Calculated properties

Crystal & Case & Functional & Remark & Result \\
\hline
amorphous In-Ga-Zn-O (In:Ga:Zn = 2:1:2) & O atom (bonded to 1 In, 1 Ga and 2 Zn; to 1 Ga and 2 Zn without the defect; 2.78 Å from the defect) at an O vacancy (charge +2; the missing O was bonded to 2 In, 1 Ga and 1 Zn; nearest metals Ga at 2.1 Å, Zn at 2.4 Å, In at 2.4 Å, In at 2.7 Å and Ga at 3.0 Å) & r²SCAN & such values missed their lab check; a learned potential made the glass; includes a lasting rearrangement of the glass & ¹⁷O C_Q 2.97 MHz; electric field gradient asymmetry parameter 0.30 \\
non-crystalline Ga-Zn oxide of metal composition Ga:Zn = 2:1 & O atom (bonded to 3 Ga at 1.84 to 1.86 Å), defect-free, quenched sample 3 & r²SCAN & such values missed their lab check; a learned potential made the glass & ¹⁷O C_Q 5.63 MHz; electric field gradient asymmetry parameter 0.08 \\
non-crystalline In-Ga oxide of metal composition In:Ga = 1:2 & O atom (bonded to 3 Ga; 2.83 Å from the defect) at an O vacancy holding one H (charge +1; as H on metal; the missing O was bonded to 2 In and 2 Ga; nearest metals Ga at 1.9 Å, In at 2.1 Å, In at 2.3 Å, Ga at 2.5 Å and Ga at 3.7 Å) & r²SCAN & such values missed their lab check; a learned potential made the glass; the structure isn't a minimum in HSE06 & ¹⁷O C_Q 4.34 MHz; electric field gradient asymmetry parameter 0.55 \\
non-crystalline In-Zn oxide of metal composition In:Zn = 2:1 & O atom (bonded to 4 In; 3.93 Å from the defect) at an O vacancy (charge +2; the missing O was bonded to 3 In; nearest metals In at 1.9 Å, In at 2.2 Å, In at 2.5 Å, In at 3.0 Å and In at 3.2 Å) & r²SCAN & such values missed their lab check; a learned potential made the glass & ¹⁷O C_Q 2.38 MHz; electric field gradient asymmetry parameter 0.75 \\
amorphous In-Ga-Zn-O (In:Ga:Zn = 2:3:1) & O atom (bonded to 1 In, 1 Ga and 1 Zn; 3.54 Å from the defect) at interstitial H (charge -1; as a hydroxyl; nearest metals Zn at 2.4 Å, Ga at 2.6 Å, In at 2.7 Å, In at 2.8 Å and Ga at 3.0 Å) & r²SCAN & such values missed their lab check; a learned potential made the glass; it may ionize in a larger cell; metals trap two of the electrons, and in HSE06 such forms are almost never as stable as charge +1 & ¹⁷O C_Q 3.78 MHz; electric field gradient asymmetry parameter 0.87 \\
amorphous In-Zn oxide (In:Zn = 5:1) & O atom (bonded to 4 In at 2.15 to 2.33 Å), defect-free, quenched sample 7 & HSE06 on r2SCAN geometries & such values missed their lab check; a learned potential made the glass & ¹⁷O C_Q -2.13 MHz \\
non-crystalline In-Ga oxide of metal composition In:Ga = 1:1 & O atom (bonded to 2 In and 1 Ga; 2.97 Å from the defect) at interstitial H (charge +1; as a hydroxyl; nearest metals Ga at 2.5 Å, In at 2.7 Å, In at 2.7 Å, Ga at 2.8 Å and In at 3.1 Å) & LAK on r2SCAN geometries & such values missed their lab check; a learned potential made the glass & ¹⁷O C_Q 4.22 MHz \\
amorphous In-Ga-Zn-O (In:Ga:Zn = 2:1:3) & O atom (bonded to 2 In and 2 Zn; 2.96 Å from the defect) at interstitial H (charge +1; as a hydroxyl; nearest metals Zn at 2.4 Å, Zn at 2.4 Å, In at 2.5 Å, In at 2.6 Å and In at 2.7 Å) & HSE06 on r2SCAN geometries & such values missed their lab check; a learned potential made the glass & ¹⁷O C_Q 4.14 MHz \\
amorphous In-Ga-Zn-O (In:Ga:Zn = 4:2:3) & O atom (bonded to 3 In and 1 Zn; 2.67 Å from the defect) at an O vacancy with one H 3.4 Å away (charge -1; as H on metal; the missing O was bonded to 1 In, 1 Ga and 2 Zn; the metals nearest to the vacant site are In at 1.4 Å, In at 2.1 Å, In at 2.1 Å, Zn at 3.0 Å and Ga at 3.4 Å) & LAK on r2SCAN geometries & such values missed their lab check; a learned potential made the glass; metals trap two of the electrons, and in HSE06 such forms are almost never as stable as charge +1 & ¹⁷O C_Q 2.92 MHz \\
amorphous In2O3 & O atom (of a hydroxyl; neighbours In at 2.34 Å (which has 6 O), In at 2.37 Å (6 O), In at 2.38 Å (5 O), In at 2.48 Å (6 O); H at 0.983 Å; 0.98 Å from the defect) at interstitial H (charge -1; as a hydroxyl; nearest metals In at 2.4 Å, In at 2.6 Å, In at 2.6 Å, In at 2.9 Å and In at 2.9 Å) & HSE06 on r2SCAN geometries & such values missed their lab check; a learned potential made the glass; it may ionize in a larger cell; metals trap two of the electrons, and in HSE06 such forms are almost never as stable as charge +1; includes a lasting rearrangement of the glass & ¹⁷O C_Q -3.61 MHz; electric field gradient asymmetry parameter 0.46 \\
non-crystalline In-Ga oxide of metal composition In:Ga = 1:5 & O atom (bonded to 4 Ga; 2.84 Å from the defect) at an O vacancy holding one H (charge -1; as H on metal; the missing O was bonded to 1 In and 2 Ga; nearest metals Ga at 1.4 Å, Ga at 1.6 Å, In at 2.4 Å, Ga at 2.9 Å and Ga at 3.4 Å) & HSE06 on r2SCAN geometries & such values missed their lab check; a learned potential made the glass; metals trap two of the electrons, and in HSE06 such forms are almost never as stable as charge +1 & ¹⁷O C_Q 2.07 MHz \\
amorphous In-Ga-Zn oxide (In:Ga:Zn = 4:1:1) & O atom (bonded to 3 In and 1 Zn; 3.29 Å from the defect) at an O vacancy holding one H (charge +1; as H on metal; the missing O was bonded to 3 In; nearest metals In at 2.1 Å, In at 2.2 Å, In at 2.2 Å, In at 3.0 Å and In at 3.5 Å) & r²SCAN & such values missed their lab check; a learned potential made the glass & ¹⁷O C_Q -2.86 MHz; electric field gradient asymmetry parameter 0.32 \\
amorphous In-Ga-Zn-O (In:Ga:Zn = 3:2:1) & O atom (bonded to 1 In and 2 Ga; 2.68 Å from the defect) at interstitial H (charge +1; as a hydroxyl; nearest metals Ga at 2.4 Å, Zn at 2.5 Å, Ga at 2.8 Å, Zn at 2.9 Å and Ga at 3.1 Å) & r²SCAN & such values missed their lab check; a learned potential made the glass; the sign means little, as η is near 1 & ¹⁷O C_Q 4.55 MHz; electric field gradient asymmetry parameter 0.99 \\
amorphous In-Ga-Zn-O (In:Ga:Zn = 1:3:6) & O atom (bonded to 2 Ga and 1 Zn at 1.83 to 2.07 Å), defect-free, quenched sample 6 & r²SCAN & such values missed their lab check; a learned potential made the glass & ¹⁷O C_Q 5.83 MHz; electric field gradient asymmetry parameter 0.32 \\
amorphous In-Ga oxide (In:Ga = 2:1) & O atom (bonded to 1 In and 2 Ga at 1.85 to 2.18 Å), defect-free, quenched sample 8 & HSE06 on r2SCAN geometries & such values missed their lab check; a learned potential made the glass & ¹⁷O C_Q 7.08 MHz \\
amorphous In-Ga-Zn-O (In:Ga:Zn = 1:4:1) & O atom (bonded to 1 In, 1 Ga and 1 Zn at 1.82 to 2.12 Å), defect-free, quenched sample 5 & HSE06 on r2SCAN geometries & such values missed their lab check; a learned potential made the glass & ¹⁷O C_Q 5.45 MHz \\